reaction Mo(C6H6)(CO)3* → Mo(cyclo[CCHCHCHCHCH])(CO)3* + H* on Mo(110) precovered with 11.4 O per nm², supercell area of 1.75 nm²
functional: rev-vdW-DF2
remark: this method missed its lab check on clean surfaces' barriers; the layer has a lower arrangement that the search missed; the layer rearranges into a higher form than its reference, and a lower one may exist; any barrier to entering the layer is left out
energy of the transition state relative to the gas-phase reactant: -0.11 eV

wurtzite-structure GaN containing 8.33 at.% lithium and 16.7 at.% hafnium relative to total cations, fully relaxed, one Ga36Hf8Li4N48 SQS, uniform switching through the layered hexagonal (P6_3/mmc) structure
functional: DFT-PBEsol
remark: not checked against measurements
switching barrier: 245.3 meV per formula unit
energy of the reversed state relative to the start, with the dopants left in place: 2.2 meV per formula unit
spontaneous polarization (half the charge switched along c): 123.6 μC/cm²

ordered Hf0.5Zr0.5O2 (Pc), W-on-Hf substitution paired with an Al-on-Hf substitution, ordered alloy, ground-state structure in each charge state
functional: DFT-r2SCAN
remark: not checked against measurements
relaxation volume (charge -1, Fermi level at the valence band top): -4.8 Å³
relaxation volume (charge -1, Fermi level at the conduction band bottom): -6.8 Å³

InGaZnO4 in the amorphous phase, O atom (bonded to 1 In and 3 Zn; 3.72 Å from the defect) at an O vacancy (charge +2; the missing O was bonded to 1 In, 1 Ga and 2 Zn; nearest metals Zn at 2.2 Å, Zn at 2.4 Å, Ga at 2.5 Å, In at 2.6 Å and Ga at 3.5 Å)
functional: DFT-r2SCAN
remark: such values missed their lab check; a learned potential made the glass
quadrupole coupling C_Q of ¹⁷O: 3.46 MHz
field-gradient asymmetry η: 0.32

3C-CSi, Fe-on-Si substitution, 3C polytype, charge +2, spin 1, about Td symmetry, nucleus: Si with 4 C at 1.88 to 1.90 Å, 6.17 Å from the atom with the most spin, mean of 12 alike
functional: DFT-HSE06
remark: may be spin-contaminated; the isotropic part lacks core polarization
principal ²⁹Si hyperfine value (smallest in size): -0.92 MHz
principal ²⁹Si hyperfine value (middle in size): -1.23 MHz
principal ²⁹Si hyperfine value (largest in size): -1.26 MHz

first intermediate in the aqueous cleavage of the Ge-O bond of GeF3-OSi(OH)3 (a cluster model of a silicate of Ge) by H3PO4, 3 further explicit waters, etchant at 1 mol/L, associative path; at this point: adduct
functional: ωB97M-V/SMD//B3LYP-D4
Ge-O Wiberg bond order (bond to the leaving group): 0.77
intrinsic atomic orbital charge on the central Ge: 1.93 e
intrinsic atomic orbital charge on the leaving O: -0.97 e

ZnSe (F-43m) with Br on 6.25% of the Se sites (1.4×10²¹ cm⁻³), periodic array of neutral dopants, at the undoped r2SCAN lattice, no spin-orbit coupling
functional: HSE06 on r²SCAN geometries
remark: not checked against measurements
band velocity relative to the undoped band's (corrected for the array's band folding, at the Fermi surface): 1
spectral weight kept by the unfolded band (at the Fermi surface): 95 %
share of the band on Br (at the Fermi surface): 3.5 %
share of the band on the replaced atom before doping (at the Fermi surface): 2.7 %

Ge(100) 2×1 with each dimer SH-capped on one atom and H-capped on the other, the SH-capped atoms all on the same side of the row, etch step (*Ge)2(*GeH)Ge(SH) + HCl(g) → (*Ge)2GeCl(SH) + *GeH2 (HCl breaking the Ge-Ge dimer bond), site atom Ge initially bonded to S (2.26 Å) and three Ge (2.45, 2.46, 2.50 Å), 1.28 nm² supercell
functional: transition-state theory on r²SCAN+rVV10
remark: this method missed its lab check on barriers; a lower path may exist
log10 of the rate of crossing the barrier in s⁻¹ (from the gas at 1 Torr, per free site, 25 °C): -14.1
log10 of the rate of crossing the barrier in s⁻¹ (from the gas at 1 Torr, per free site, 250 °C): -6.8
log10 of the rate of crossing the barrier in s⁻¹ (from the gas at 1 Torr, per free site, 600 °C): -2.8
log10 of the rate constant of crossing the barrier in s⁻¹ (from the adsorbed state, 25 °C): -9.1
log10 of the rate constant of crossing the barrier in s⁻¹ (from the adsorbed state, 250 °C): 0.3
log10 of the rate constant of crossing the barrier in s⁻¹ (from the adsorbed state, 600 °C): 5.3

clean Rh(111), ordered monolayer of the carboxylic acid C12H24O2 (R-COOH → RCOO* + ½ H2, R = undecyl), 1-molecule cell, 4.02 molecules/nm²
functional: rev-vdW-DF2
remark: this kind of calculation missed its lab check; such changes were mostly too negative
change in work function on coating: -1.48 eV

Ge diffusion along the symmetric tilt grain boundary of hcp Ru with boundary plane (10-11) and tilt axis [1-210]
functional: RPBE
remark: the same calculation in r2SCAN missed its lab check
segregation energy from its most stable site in bulk Ru (negative if bound): -0.64 eV

AlAs:Zn (F-43m, N_Zn = 6.8×10²⁰ cm⁻³, 3.12% of Al sites), without spin-orbit coupling, periodic arrangement of neutral dopant atoms, undoped bulk r2SCAN cell dimensions
functional: TASK on r²SCAN geometries
remark: the same calculation in HSE06 missed its lab check
calculated change in the band gap (undoped host with as many holes in jellium): 0.028 eV
optical effective mass (undoped host with as many holes in jellium): 0.557 m_e
unscreened plasma energy (undoped host with as many holes in jellium): 1.30 eV

a-InGaZnO (In:Ga:Zn = 2:1:2), O atom (bonded to 1 In, 1 Ga and 1 Zn at 1.81 to 2.11 Å), defect-free quenched configuration #6
functional: r²SCAN with semicore states
remark: such values missed their lab check; a learned potential made the glass
quadrupole coupling C_Q of ¹⁷O: 4.71 MHz